Within HSE, CsCuC2 [P4/mmm, #123] is found to have a D_calc of 3.140 g/cc, a mean nearest-neighbour distance of 1.957 angstrom, a length of lattice vector a of 4.849 angstrom, a cell length c of 4.957 angstrom and a mean distance d_avg of the 8 nearest atoms from the Cs site of 3.485 angstrom.
C18H16N2O4 [P-1, #2] ((100) biaxial strain, ε = -2%) was studied in PBEsol0, where its computed minimum direct band gap equals 4.306 eV.
Within LAK, Mg2Cu4SiGeS6Se2 [Cm] (at 10 GPa) is found to have an electron effective mass m* of 0.45 m_0.
CuHg2InS4 [Cm, #8] was studied in HSE, where its computed band gap Eg equals 0.7 eV.
Ga4Al3InAs6Bi2 [Cm] was studied in TASK, where its electron effective mass m* equals 0.08 m_0.
RuCo2AlC [P4/mmm, #123] was studied in r²SCAN (remark: doubtful), where its ΔHf equals -0.1 eV/atom.
Within GGA-PBEsol, Cd5S3Se2 [Immm] (+1.5% shear strain between [001] and [100]) is found to have an average DOS within approximately ±0.2 eV of the Fermi level of 0.203 states/eV per atom, an elastic strain energy of 0.626 meV atom⁻¹ and a shear stress of 0.662 GPa.
rutile-type IrO2 (shear strain of +4.5% between the [110] and [001] directions) was studied in r²SCAN, where its average DOS within approximately ±0.2 eV of the Fermi level equals 0.476 states/eV per atom, its elastic strain energy equals 7.838 meV atom⁻¹ and its shear stress equals 5.249 GPa.
PuRh3 [Pm-3m, #221] was studied in r2SCAN+SOC, where its average DOS within approximately ±0.2 eV of the Fermi level equals 2.673 states/eV per atom and its mean carrier speed at the Fermi energy equals 1.232 10⁵ m/s.
CaCoSb2 [P4/nmm] (at 2 GPa) was studied in MACE-MPA-0 (machine-learned potential), where its mean atomic volume equals 23 Å3/atom.
Within LDA, CoAl2 [Fm-3m, #225] is found to have a min. optical phonon freq. at Γ (imag. as negative) of 287.1 1/cm.
Within MACE-MPA-0 (machine-learned potential), Pd9NiAg2 [P4/mmm, #123] (-3% biaxial strain parallel to (001), zero out-of-plane strain) is found to have an elastic strain energy of 27.72 meV atom⁻¹ and an average in-plane normal stress (+ tensile, − compressive) of -10.46 GPa.